Simulation summary

B2C2Mg in Cmce, orthorhombic (temperature: 600 K) was studied in r²SCAN, where its median speed of the phonons responsible for heat conduction along the hardest heat-flow direction equals 4.6 km/s and its median τ of heat-carrying phonons along the direction of lowest κ equals 3.4 ps. Within r²SCAN+rVV10, BaSnTe2 in P21/c (at 300 K) is found to have a median speed of heat-carrying phonons along the highest-κ direction of 1.1 km/s and a median relaxation time of heat-carrying phonons along the highest-κ direction of 5.4 ps. Within r²SCAN+U, Cr(SO4)F in C2/c (at 600 K) is found to have a median speed of heat-carrying phonons along the highest-κ direction of 3.2 km/s and a median relaxation time of heat-carrying phonons along the highest-κ direction of 2.2 ps. Within r²SCAN, HgZnS2 in Pmc21 (at 300 K) is found to have a median speed of heat-carrying phonons along the highest-κ direction of 1.7 km/s and a median relaxation time of heat-carrying phonons along the highest-κ direction of 4.8 ps. Within r²SCAN, La3O3Sb in C2/m, monoclinic (temperature: 300 K) is found to have a median speed of the phonons responsible for heat conduction along the hardest heat-flow direction of 1.5 km/s and a median τ of heat-carrying phonons along the direction of lowest κ of 12 ps. BiSbTe3 in P2/m, monoclinic (temperature: 300 K) was studied in r²SCAN+rVV10, where its median speed of the phonons responsible for heat conduction along the hardest heat-flow direction equals 0.71 km/s and its median τ of heat-carrying phonons along the direction of lowest κ equals 45 ps. KLaP2S6 in P21/c, monoclinic (temperature: 300 K) was studied in r²SCAN, where its median speed of the phonons responsible for heat conduction along the hardest heat-flow direction equals 0.86 km/s and its median τ of heat-carrying phonons along the direction of lowest κ equals 10 ps. Within r²SCAN+rVV10, BiS2 (bismuth disulfide) in C2/m, monoclinic (temperature: 300 K) is found to have a median speed of heat-carrying phonons along the highest-κ direction of 1.3 km/s and a median relaxation time of heat-carrying phonons along the highest-κ direction of 8.6 ps. Within r²SCAN+rVV10, CsErSe3Zn in Cmcm, orthorhombic (temperature: 300 K) is found to have a median speed of the phonons responsible for heat conduction along the hardest heat-flow direction of 1.1 km/s and a median τ of heat-carrying phonons along the direction of lowest κ of 16 ps. CuHfRbSSe2 in Cmcm, orthorhombic (temperature: 300 K) was studied in r²SCAN, where its median speed of heat-carrying phonons along the highest-κ direction equals 1.7 km/s and its median relaxation time of heat-carrying phonons along the highest-κ direction equals 8.1 ps. MnS6Ta2 in C2/m, monoclinic (temperature: 600 K) was studied in r²SCAN+rVV10, where its median speed of heat-carrying phonons along the highest-κ direction equals 2.7 km/s and its median relaxation time of heat-carrying phonons along the highest-κ direction equals 12 ps. Within r²SCAN+U, F7KNi2Rb2 in I4/mmm, tetragonal (temperature: 300 K) is found to have a median speed of heat-carrying phonons along the highest-κ direction of 1.9 km/s and a median relaxation time of heat-carrying phonons along the highest-κ direction of 4.6 ps.